First-principles data

r2SCAN+rVV10 run on the 180° domain wall on (010) in polar orthorhombic (Pca21) ZrO2, with the tetragonal pattern reversed and the polar layers in register, which is locally Pbca, at -3% biaxial strain across the polar axis finished: average Zr bond length at the saddle point of domain-wall motion = 2.170 Å
TASK run on near-interface O vacancy with incorporated F in the Al₂O₃/Ge(001) stack, 0.4 Å into the amorphous Al2O3 from interface 1, the upper (001) face of Ge against Al2O3 (remark: one site in one model; one charge is only metastable; includes a wider rearrangement of the stack; its depth differs with its charge; the same calculation in HSE06 missed its lab check) finished: E_t − E_v (-1/-2), Ge = 1.18 eV, E_t − E_v (-1/-3), Ge = 0.96 eV
r2SCAN ΔSCF on r2SCAN+rVV10 geometries run on bare Ge(100) in the p(2×2) buckled-dimer reconstruction, C atom (in C4H10AlO; bonded to 3 H and C; one of 2 alike) of the adsorbed product of the step AlMe2(OiPr) → AlMe(OiPr)* + Me*, coverage 0.78 per nm² (remark: its lab check passed, but had no case like this; the product may have lower forms) finished: C 1s core ionization energy (relative to the vacuum level of the surface with no adsorbate, calibrated using one experimental peak) = 289.95 eV
r2SCAN+rVV10 run on bare W(110), surface W atom (bonded to 10 W, and to Cl of the adsorbate; level with the adsorbate-free surface's top heavy atom; one of 6 alike) beside reacted PCl3 (split into P (on W) and 3 × Cl (on W)), coverage 0.88 per nm² (remark: other products may be lower) finished: length of the shortest tungsten–tungsten bond = 2.67 Å, W-W bond length (max) = 3.18 Å, surface–adsorbate W–Cl bond length = 2.44 Å
DFT-HSE06 run on zinc-blende GaAs (space group F-43m), Na on Ga's site, charge -1, spin 1/2, about C3v symmetry, nucleus: Ga with 4 As at 2.44 to 2.46 Å, 2.44 Å from the atom with the most spin, mean of 3 alike finished: Voronoi spin population of the atom = -0.001 electrons, local s-channel spin population (PAW-sphere projection) = -0.004 electrons, net p-electron spin within the atom's projector augmented-wave sphere = -0.011 electrons, d contribution to the site's PAW-sphere spin magnetisation = 0.010 electrons
PBEsol on HSE06 geometries run on bixbyite In₂O₃ (space group No. 206), Mo on the In site (MoIn), charge +2, spin 1/2, on the In site with 6 O at a mean 2.19 Å, about C2 symmetry, nucleus: Mo with 6 O at 1.87 to 2.19 Å, part of the defect and with the most spin (remark: transition-metal guests' couplings missed their lab check; the orbital term is left out, and may be large) finished: A_iso(⁹⁵Mo) = 47.3 MHz, anisotropic ⁹⁵Mo hyperfine constant b (A∥ = a + 2b) = 26.8 MHz
DFT (LDA) run on perovskite-type BaTiO₃ in which lanthanum replaces 1 of the barium atoms and scandium replaces 1 of the titanium atoms in 8 formula units, one quasi-random cell, stress-free (remark: not checked against measurements) finished: ΔE_f w.r.t. 0.875 BaTiO₃ + 0.125 LaScO₃ (both perovskite) = -3.2 meV per formula unit
transition-state theory on PBEsol with r2SCAN+rVV10's prefactor run on isolated aluminum adatom on the (111) surface of iridium subjected to 1.5% tensile biaxial strain (remark: not checked against measurements) finished: adatom hop rate per path along the easy diffusion direction at 25 °C = 7e+07 s⁻¹, adatom hop rate per path along the easy diffusion direction at 100 °C = 6.6e+08 s⁻¹, adatom hop rate per path along the easy diffusion direction at 250 °C = 8.5e+09 s⁻¹, adatom hop rate per path along the easy diffusion direction at 400 °C = 3.5e+10 s⁻¹
optB88-vdW//rev-vdW-DF2 run on the reaction SiHCH2CHCH2* → SiCH2CHCH2* + H* on Ni/Si-terminated NiSi(010) (axes b < a < c) (remark: not checked against measurements) finished: reaction energy for separately adsorbed reactants and products = 0.05 eV
RPBE//rev-vdW-DF2 run on reaction Sc(MeCp)3* → Sc(cyclo[C(CH2)CHCHCHCH])(MeCp)2* + H* on Al/Sc-terminated Al3Sc(111) precovered with 2.0 (MeCp) per nm², 2.03 nm² cell (remark: the surface itself rearranges) finished: transition-state energy relative to that on the clean surface, both referenced to the gas phase = 0.96 eV
PBEsol on HSE06 geometries run on rock-salt MgO, Sc–F defect pair (ScMg–FO), charge 0, spin 1, about Cs symmetry, nucleus: O with 5 Mg at 2.02 to 2.14 Å and 1 Sc at 2.19 Å, 2.19 Å from the atom with the most spin, mean of 2 alike (remark: the ground state is unsure; not a gapped ground state in this method) finished: a_iso(¹⁷O) = -21.3 MHz, A_dip(¹⁷O) (A∥ = A_iso + 2A_dip) = -2.74 MHz, ¹⁷O nuclear quadrupole coupling e²Qq/h = -0.67 MHz, Voronoi spin population of the atom = 0.053 electrons
ωB97M-V//r2SCAN+rVV10 run on ZnF₂(110) slab, ligand transfer F* + SiCl4 → Cl* + SiFCl3, which hands Cl to a top Zn atom (originally bonded to 5 F), 1.65 nm² cell (remark: r2SCAN+rVV10 missed its lab check on barriers; a more strongly bound state lies off this path) finished: E_a,overall (largest rise from any state to a later one, incl. desorption) = 0.60 eV